| Compound | Case | Method | Remark | Result |
|---|---|---|---|---|
| a Si dangling bond (backed by two O and one Si) near the interface of SiO2 on Si0.75Ge0.25(110) strained to Si | 1.4 Å into the amorphous SiO2 from interface 1, total charge 0, reaction: Si-Cl + H2O → Si-OH + HCl | DFT-r2SCAN | one path at one site in one model; not checked against measurements | energy of the initial state relative to the neutral passivated site alone and H2O in the gas -0.27 eV; energy of the final state relative to the neutral passivated site alone and H2O in the gas -0.30 eV |
| silicon dangling bond back-bonded to three oxygen atoms near the interface of SiO2 with Si(001) | 3.1 Å into the amorphous SiO2 from interface 1, total charge 0, reaction: Si-H + H2O → Si-OH + H2 | HISS | one path at one site in one model; not checked against measurements | energy of the initial state relative to the neutral passivated site alone and H2O in the gas -0.32 eV; energy of the transition state relative to the neutral passivated site alone and H2O in the gas 1.54 eV; energy of the final state relative to the neutral passivated site alone and H2O in the gas -1.06 eV |
| a Si dangling bond (backed by three O) near the interface of SiO2 on Si0.5Ge0.5(001) strained to Si | 3.6 Å into the amorphous SiO2 from interface 2, total charge 0, reaction: Si-Cl + H2O → Si-OH + HCl | r2SCAN+rVV10 | one path at one site in one model; the reactants have a lower arrangement; not checked against measurements | energy of the initial state relative to the neutral passivated site alone and H2O in the gas -0.35 eV |